DFT results

- single Hf atom on free-standing graphene with a three-atom vacancy: RPBE on r2SCAN+rVV10 geometries (remark: the same calculation in r2SCAN+rVV10 missed its lab check) binding energy (at its deepest site, against the free atom, positive if bound) 7.99 eV, energy relative to the free atom (at the transition state for passing through) -7.90 eV, energy relative to an adatom on the pristine sheet (at its deepest site) -7.10 eV, energy relative to an adatom on the pristine sheet (at the transition state for passing through) -7.02 eV
- one Sr atom on free-standing graphene with a four-atom hole (one C and its three neighbours): HSE06+rVV10 on r2SCAN+rVV10 geometries (remark: the same calculation in r2SCAN+rVV10 missed its lab check) binding energy (at its deepest site, against the free atom, positive if bound) 4.27 eV, energy relative to the free atom (at the transition state for passing through) -2.13 eV, energy relative to an adatom on the pristine sheet (at its deepest site) -3.26 eV, energy relative to an adatom on the pristine sheet (at the transition state for passing through) -1.12 eV
- one Li atom on substrate-free monolayer 1H-WSe2 with one vacant W site: r2SCAN+rVV10 (remark: this method missed its lab check) binding energy (at its deepest site, against the free atom, positive if bound) 4.09 eV, energy relative to the free atom (at the transition state for passing through) -3.14 eV, energy relative to bulk Li (at its deepest site) -2.47 eV, energy relative to bulk Li (at the transition state for passing through) -1.52 eV, energy relative to an adatom on the pristine sheet (at its deepest site) -2.89 eV, energy relative to an adatom on the pristine sheet (at the transition state for passing through) -1.94 eV
- single Ga atom on freestanding 1H-MoS2 monolayer with an S divacancy formed by removing the top and bottom S atoms of one column: r2SCAN+rVV10 (remark: this method missed its lab check) binding energy (at its deepest site, against the free atom, positive if bound) 2.47 eV, energy relative to the free atom (at the transition state for passing through) 0.47 eV, energy relative to bulk Ga (at its deepest site) 0.57 eV, energy relative to bulk Ga (at the transition state for passing through) 3.50 eV, energy relative to an adatom on the pristine sheet (at its deepest site) -1.05 eV, energy relative to an adatom on the pristine sheet (at the transition state for passing through) 1.88 eV
- Ag adatom on free-standing DV-graphene with 4 rim C atoms exchanged for N: rev-vdW-DF2 on r2SCAN+rVV10 geometries (remark: the same calculation in r2SCAN+rVV10 missed its lab check) binding energy (at its deepest site, against the free atom, positive if bound) 2.10 eV, energy relative to the free atom (at the transition state for passing through) -1.95 eV, energy relative to an adatom on the pristine sheet (at its deepest site) -1.94 eV, energy relative to an adatom on the pristine sheet (at the transition state for passing through) -1.78 eV
- isolated Al atom on defective free-standing ML 1T-SnS2 (one V_S, upper S sublayer): r2SCAN+rVV10 (remark: this method missed its lab check; a site away from the opening is lower) binding energy (at its deepest site, against the free atom, positive if bound) 4.95 eV, energy relative to bulk Al (at its deepest site) -1.22 eV, energy relative to an adatom on the pristine sheet (at its deepest site) -1.34 eV
- one Sr atom on free-standing monolayer 1H-TaS2 with two S vacancies, one in each face and as close as they can be: RPBE on rev-vdW-DF2 geometries (remark: the same calculation in r2SCAN+rVV10 missed its lab check; a lower state that displaces an atom of the sheet isn't counted) binding energy (at its deepest site, against the free atom, positive if bound) 3.91 eV, energy relative to an adatom on the pristine sheet (at its deepest site) 0.20 eV
- Pt single atom + V_S(top) + V_S(bottom), nearest pair, in free-standing 1T-PtS2 monolayer: HSE06+rVV10 on r2SCAN+rVV10 geometries (remark: the same calculation in r2SCAN+rVV10 missed its lab check; the empty opening is metastable) binding energy (at its deepest site, against the free atom, positive if bound) 5.72 eV, energy relative to the free atom (at the transition state for passing through) -3.14 eV, energy relative to an adatom on the pristine sheet (at its deepest site) -2.60 eV, energy relative to an adatom on the pristine sheet (at the transition state for passing through) -0.02 eV
- one Sb atom on substrate-free monolayer 1H-TaS2 with one vacant Ta site: r2SCAN+rVV10 on rev-vdW-DF2 geometries (remark: this method missed its lab check; noisy, as this method makes the sheet falsely magnetic) binding energy (at its deepest site, against the free atom, positive if bound) 4.34 eV, energy relative to the free atom (at the transition state for passing through) -3.07 eV, energy relative to an adatom on the pristine sheet (at its deepest site) -2.53 eV, energy relative to an adatom on the pristine sheet (at the transition state for passing through) -1.26 eV
- Al (space group Fm-3m), interstitial N paired with interstitial O, 108-site supercell, 2.75 Å apart, sharing 1 host neighbour, N beside 4 Al, O beside 4 Al: RPBE on rescaled r2SCAN geometries (remark: not checked against measurements; takes r2SCAN's k-mesh correction, which is too large for this functional; the interaction reaches far, so further shells and periodic images may matter) binding energy (positive if they attract) 0.318 eV
- single In adatom on free-standing pristine graphene: HSE06+rVV10 on r2SCAN+rVV10 geometries (remark: the same calculation in r2SCAN+rVV10 missed its lab check; may not be converged) binding energy (at its deepest site, against the free atom, positive if bound) 0.94 eV, energy relative to the free atom (at the transition state for passing through) 11.35 eV
- one Al atom on suspended single-layer 1H-WSe2 with one O substituting for Se on the upper side: HSE06+rVV10 on r2SCAN+rVV10 geometries (remark: the same calculation in r2SCAN+rVV10 missed its lab check) binding energy (at its deepest site, against the free atom, positive if bound) 1.90 eV, energy relative to the free atom (at the transition state for passing through) 1.15 eV, energy relative to an adatom on the pristine sheet (at its deepest site) -0.87 eV, energy relative to an adatom on the pristine sheet (at the transition state for passing through) 2.18 eV
- single Re atom on free-standing graphene with a four-atom hole made by removing one C and the three atoms bonded to it, whose 6 rim atoms each carry one H: r2SCAN+rVV10 (remark: this method missed its lab check; a second code binds it more weakly; a lower state that displaces an atom of the sheet isn't counted) binding energy (at its deepest site, against the free atom, positive if bound) 1.88 eV
- Cu (space group Fm-3m), Ru_Cu–Cl_Cu defect pair, 108-site supercell, 2.38 Å apart, on lattice sites 2.53 Å apart, sharing 4 host neighbours: PBEsol on rescaled r2SCAN geometries (remark: the same calculation in r2SCAN missed its lab check on indium's pairs in Cu and Ag; the interaction reaches far, so further shells and periodic images may matter) binding energy (positive if they attract) 0.021 eV
- single K atom on freestanding 1H-NbS2 monolayer with an S divacancy formed by removing the top and bottom S atoms of one column: RPBE on rev-vdW-DF2 geometries (remark: the same calculation in r2SCAN+rVV10 missed its lab check; a site away from the opening is lower) binding energy (at its deepest site, against the free atom, positive if bound) 2.91 eV, energy relative to an adatom on the pristine sheet (at its deepest site) 0.26 eV
- Ti single atom on free-standing 1L 1H-MoS2 with an opposite-face S divacancy at minimum separation, at 6% biaxial tensile strain: r2SCAN+rVV10 (remark: this method missed its lab check) binding energy (at its deepest site, against the free atom, positive if bound) 5.82 eV, energy relative to bulk Ti (at its deepest site) -0.95 eV, energy relative to an adatom on the pristine sheet (at its deepest site) -2.39 eV